First-principles data

crystal & symmetry & case & method & remark & result & lab value \\
\hline
Fe3PdNi12 & P4/mmm & - & PET-OMat-S (machine-learned potential) & - & Hill shear modulus 90.63 GPa; VRH Young's modulus 232.6 GPa; C11 251.4 GPa; C12 142.8 GPa; C13 141.8 GPa; C33 252.8 GPa & - \\
Nb2MnIn & P4/mmm & - & revTPSS & - & average DOS within approximately ±0.2 eV of the Fermi level 0.731 states/eV per atom; average electron speed at the Fermi level 3.667 10⁵ m/s & - \\
Fe4Co2PdNi3 & Amm2 & - & PET-OMat-S (machine-learned potential) & - & ΔH_f -0.01 eV atom⁻¹ & - \\
CuGe2O5 & P-1 & - & AK13 & - & calculated bandgap energy 1.08 eV & - \\
HfSeCl2 & R3m & - & GGA-PBEsol & - & ΔH_f -1.09 eV atom⁻¹ & - \\
La4Zn2Mg & R-3m & fixed La4Zn2Al cell & r²SCAN & - & average DOS within approximately ±0.2 eV of the Fermi level 1.062 states/eV per atom & - \\
Fe6InGe & P4/mmm & +4.5% shear, axes [110] and [001] & HSE06 & doubtful: it relaxed to a cell whose proportions differ from the given one's by over 8% & magnetic moment per atom 2.22 μB/atom & - \\
LaCuO3 & R-3c & -1% uniaxial strain along [11-20] & r²SCAN & - & cell length a 5.496 Å; cell parameter along the c axis 13.21 Å; ρ_calc 7.271 g/cm3; ⟨d_NN⟩ 2.048 Å; shortest La–neighbor distance in the first coordination shell 2.468 Å; maximum first-shell La–neighbour separation r_max 2.786 Å & unstrained LaCuO3 (trigonal, R-3c): a = 5.499, c = 13.217 Å \\
Cu4MnTe4 & I-42m & - & r²SCAN & - & C13 46.55 GPa; C33 81.59 GPa; C44 25.86 GPa; largest local spin magnetic moment μ_spin 4.124 Bohr magnetons; VRH Poisson's ratio 0.335; longitudinal sound speed in the polycrystalline material 3.610 km/s & - \\
bcc Ru & - & - & MS2 & - & average DOS within approximately ±0.2 eV of the Fermi level 1.806 states/eV per atom; average electron speed at the Fermi level 3.928 10⁵ m/s; E − E_fcc 544.4 meV/atom & - \\
RbCrTeO6 & P312 & external pressure of 10 GPa & M06-2X & - & largest local spin magnetic moment μ_spin 1.390 Bohr magnetons & - \\
Sn5Ge2C3 & R3m & - & rSCAN & - & average DOS within approximately ±0.2 eV of the Fermi level 0.194 states/eV per atom & - \\
BaRhIrSn2 & I-4m2 & (100) plane strained biaxially by -1.2% & r²SCAN & - & volume per atom 23.8 Å^3/atom & - \\
CsBr3 & R-3m & - & LDA & - & C11 11.07 GPa; C12 11.08 GPa; C13 8.23 GPa; C33 11.61 GPa; C44 -1.05 GPa & - \\
Cr2NiZn & P4/mmm & - & r²SCAN & - & average DOS within approximately ±0.4 eV of the Fermi level 0.762 states/eV per atom; Hill shear modulus 53.54 GPa; VRH Young's modulus 140.1 GPa; highest Gamma-point phonon wavenumber of the calculated cell 275.2 cm-1; largest local spin magnetic moment μ_spin 2.916 Bohr magnetons; m_L (most magnetic element) -0.007 Bohr magnetons & - \\
3C-AlN & - & external pressure of 12 GPa & SCAN+rVV10 & doubtful & harmonic mean of the directional hole effective masses 0.710 m_e & - \\